RbNpVBr<sub>6</sub> (P-31c)
functional: r2SCAN+U
volume per atom: 38.0 Å^3/atom

MgCu<sub>8</sub>In<sub>3</sub> (P3m1)
functional: r2SCAN meta-GGA
volume per atom: 14.4 Å^3/atom